{"compound": "V4Al23", "space_group": "P63/mmc", "system": "at 300 K", "method": "r2SCAN", "50% quantile of the κL-weighted phonon frequency distribution [1/cm]": 78, "90% quantile of the κL-weighted phonon frequency distribution [1/cm]": 191}
{"compound": "LaSc3S6", "space_group": "P2_1/m", "system": "at 300 kelvin", "method": "r2SCAN", "50% quantile of the κL-weighted phonon frequency distribution [1/cm]": 59, "90% quantile of the κL-weighted phonon frequency distribution [1/cm]": 162}
{"compound": "CaTi2O4", "space_group": "Cmcm", "system": "at 600 K", "method": "r2SCAN+U", "50% quantile of the κL-weighted phonon frequency distribution [1/cm]": 106, "90% quantile of the κL-weighted phonon frequency distribution [1/cm]": 305}
{"compound": "HoSeF", "space_group": "Pnma", "system": "at 300 K", "method": "r2SCAN", "50% quantile of the κL-weighted phonon frequency distribution [1/cm]": 47, "90% quantile of the κL-weighted phonon frequency distribution [1/cm]": 125}